First-principles data

At the r2SCAN+rVV10 level, triclinic CuBr₃ in P1̄, #2 shows a minimum Cu–Br interatomic distance of 2.30 Å.
According to r2SCAN meta-GGA, orthorhombic Mn₃Ru₄Al in Pmmm, #47 has a minimum Mn–Ru interatomic distance of 2.56 Å and a minimum Ru–Al interatomic distance of 2.59 Å.
At the r2SCAN+U+rVV10 level, monoclinic Mg₂FeI₆ in C2/m, #12 shows a minimum Fe–I interatomic distance of 2.86 Å and a minimum Mg–I interatomic distance of 2.91 Å.
According to r2SCAN+U, triclinic SrMgV(PO₄)₂ in P1̄, #2 has a minimum P–O interatomic distance of 1.51 Å, a minimum Mg–O interatomic distance of 2.00 Å, a minimum V–O interatomic distance of 2.08 Å and a minimum Sr–O interatomic distance of 2.52 Å.
According to r2SCAN meta-GGA, monoclinic KCuPaS₄ in P2₁/m, #11 has a minimum Cu–S interatomic distance of 2.24 Å, a minimum Pa–S interatomic distance of 2.56 Å and a minimum K–S interatomic distance of 3.14 Å.
According to r2SCAN meta-GGA, tetragonal W₂Si in I4/mcm, #140 has a NN Si–Si separation of 2.45 Å and a minimum W–Si interatomic distance of 2.55 Å.
According to r2SCAN+rVV10, hexagonal BaPdAs in P6₃/mmc, #194 has a minimum Pd–As interatomic distance of 2.51 Å and a minimum Ba–Pd interatomic distance of 3.45 Å.
According to r2SCAN meta-GGA, trigonal Gd₂PdPt₃Sn₂ in P3m1, #156 has a minimum Pt–Sn interatomic distance of 2.73 Å, a minimum Pd–Sn interatomic distance of 2.75 Å and a minimum Gd–Pt interatomic distance of 3.00 Å.
At the r2SCAN meta-GGA level, NbFeB in P-62m shows a minimum Fe–B interatomic distance of 2.16 Å and a minimum Nb–B interatomic distance of 2.42 Å.
According to r2SCAN meta-GGA, orthorhombic CaNbNi₁₀ in Pmmm, #47 has a NN Ni–Ni separation of 2.30 Å, a minimum Nb–Ni interatomic distance of 2.60 Å and a minimum Ca–Ni interatomic distance of 2.80 Å.
According to r2SCAN+rVV10, triclinic C₆H₁₀N₃O₆PZn in P1̄, #2 has a minimum P–O interatomic distance of 1.52 Å and a minimum Zn–O interatomic distance of 1.91 Å.
At the r2SCAN meta-GGA level, tetragonal CaCoGa₃ in I4mm, #107 shows a minimum Co–Ga interatomic distance of 2.32 Å and a minimum Ca–Ga interatomic distance of 3.12 Å.
At the r2SCAN meta-GGA level, tetragonal MgNiRh₁₄ in P4/mmm, #123 shows a NN Rh–Rh separation of 2.65 Å, a minimum Mg–Rh interatomic distance of 2.68 Å and a minimum Ni–Rh interatomic distance of 2.68 Å.
According to r2SCAN meta-GGA, Mg2CdOsO6 in R3 has a minimum Os–O interatomic distance of 1.91 Å, a minimum Mg–O interatomic distance of 2.00 Å and a minimum Cd–O interatomic distance of 2.17 Å.
According to r2SCAN meta-GGA, V2Ni2Ga in Cmmm has a NN Ni–Ni separation of 2.37 Å, a minimum Ni–Ga interatomic distance of 2.39 Å and a NN V–V separation of 2.54 Å.
According to r2SCAN meta-GGA, tetragonal ScZr₂GaC in P4/mmm, #123 has a minimum Sc–C interatomic distance of 2.21 Å, a minimum Zr–C interatomic distance of 2.25 Å and a minimum Zr–Ga interatomic distance of 3.16 Å.
According to r2SCAN meta-GGA, orthorhombic LaIrZn in Pnma, #62 has a minimum Ir–Zn interatomic distance of 2.66 Å and a minimum La–Ir interatomic distance of 3.01 Å.
According to r2SCAN meta-GGA, Y2B3C in Pmm2 has a minimum B–C interatomic distance of 1.76 Å, a NN B–B separation of 1.83 Å and a minimum Y–B interatomic distance of 2.65 Å.
At the r2SCAN meta-GGA level, monoclinic KLa₂OsO₆ in P2₁/c, #14 shows a minimum Os–O interatomic distance of 1.96 Å, a minimum La–O interatomic distance of 2.38 Å and a minimum K–O interatomic distance of 2.49 Å.
At the r2SCAN+rVV10 level, hexagonal La₆FeBi₂ in P6̄2m, #189 shows a minimum La–Fe interatomic distance of 2.98 Å and a minimum La–Bi interatomic distance of 3.40 Å.
At the r2SCAN meta-GGA level, orthorhombic Ca₂Au₃Sb in Pmm2, #25 shows a NN Au–Au separation of 2.73 Å, a minimum Au–Sb interatomic distance of 2.73 Å and a minimum Ca–Au interatomic distance of 3.14 Å.
According to r2SCAN meta-GGA, Ti4C2SeS in P-6m2 has a minimum Ti–C interatomic distance of 2.16 Å, a minimum Ti–S interatomic distance of 2.52 Å and a minimum Ti–Se interatomic distance of 2.61 Å.
According to r2SCAN+rVV10, Sr2Pd3Sb3 in Immm has a minimum Pd–Sb interatomic distance of 2.57 Å, a minimum Sr–Sb interatomic distance of 3.41 Å and a minimum Sr–Pd interatomic distance of 3.42 Å.
According to r2SCAN meta-GGA, cubic YPt₇ in Fm3̄m, #225 has a NN Pt–Pt separation of 2.84 Å and a minimum Y–Pt interatomic distance of 2.84 Å.
According to r2SCAN+U, BiMoO4 in Pnc2 has a minimum Mo–O interatomic distance of 1.84 Å and a minimum Bi–O interatomic distance of 2.31 Å.
According to r2SCAN+U, tetragonal MgMnInO₄ in P4₁22, #91 has a minimum Mn–O interatomic distance of 1.94 Å, a minimum Mg–O interatomic distance of 1.97 Å and a minimum In–O interatomic distance of 2.11 Å.
According to r2SCAN meta-GGA, tetragonal RhPd₁₅Bi₄ in P4/mmm, #123 has a NN Pd–Pd separation of 2.75 Å, a minimum Rh–Pd interatomic distance of 2.75 Å and a minimum Pd–Bi interatomic distance of 2.82 Å.
According to r2SCAN meta-GGA, tetragonal CaBi(AsO₄)₂ in I4̄, #82 has a minimum As–O interatomic distance of 1.70 Å, a minimum Bi–O interatomic distance of 2.35 Å and a minimum Ca–O interatomic distance of 2.37 Å.
According to r2SCAN meta-GGA, CaAl6 in P4/nbm has a NN Al–Al separation of 2.60 Å and a minimum Ca–Al interatomic distance of 3.21 Å.
According to r2SCAN meta-GGA, rhombohedral YRuRh₂Ga₄ in R3̄m, #166 has a minimum Rh–Ga interatomic distance of 2.51 Å, a minimum Ru–Ga interatomic distance of 2.53 Å and a minimum Y–Ga interatomic distance of 2.98 Å.
At the r2SCAN+U level, monoclinic BiCu(PO₄)₂ in P2₁/m, #11 shows a minimum P–O interatomic distance of 1.51 Å, a minimum Cu–O interatomic distance of 1.88 Å and a minimum Bi–O interatomic distance of 2.18 Å.
According to r2SCAN meta-GGA, monoclinic InAl₅ in C2/m, #12 has a NN Al–Al separation of 2.80 Å and a NN In–In separation of 2.91 Å.